Computed values

[rev-vdW-DF2//r2SCAN+rVV10] pristine Ru(0001), reaction triazole → C2H2N3* + H* (by N-H scission; triazole = 1,2,4-triazole), 1.01 nm² supercell (remark: not checked against measurements): reaction energy to the adsorbed products, relative to the separated reactants = -2.17 eV
[r2SCAN+rVV10] pristine W(110), reaction HfCp(NMe2)3 → Hf(C5H5)(NMe2)2* + NMe2* (HfCp(NMe2)3 = (cyclopentadienyl)tris(dimethylamido)hafnium) at a full inhibitor layer of isopropanol (bound by iPrOH → C3H7O* + ½ H2; 4.0 per nm²), 1.48 nm² supercell (remark: not checked against measurements; a product has no bond to the surface, and might desorb): reaction energy to the adsorbed products, relative to the separated reactants = 1.06 eV
[RPBE//r2SCAN+rVV10] pristine Pt(111) surface, etch step Cl2(g) → Cl (on 1 Pt) + Cl (on 3 Pt) (Cl2 breaking its Cl-Cl bond), 1.07 nm² surface cell (remark: not checked against measurements; its electronic state is in doubt): reaction energy relative to the separated reactants = -1.55 eV
[optB88-vdW//rev-vdW-DF2] decomposition of surface-bound BOH to surface-bound OH and boron adatom on Mo(110) (remark: not checked against measurements): surface reaction energy ΔE, each adsorbate in its own cell = 0.03 eV